bare Cu(111) versus amorphous SiO2 with 4.1 OH per nm², initial uptake of (cyclopentadienyl)tris(dimethylamido)hafnium after the inhibitor butanethiol (100 Pa; a layer with a one-molecule gap in each cell wherever it stays), precursor at 10 Pa; transition-state theory on r2SCAN+rVV10 (no better than guessing on published processes) (remark: this method missed its lab check on sticking probabilities; first steps on ideal surfaces, not a film's selectivity; one patch of a glass that a learned potential made; the slab has a lower form; this approach missed its lab check on selectivity; uptake on Cu(111) is rough); log10 of the Cu(111)/SiO₂ uptake rate ratio at 150 °C: -30.9; log10 of the Cu(111)/SiO₂ uptake rate ratio at 250 °C: -26.2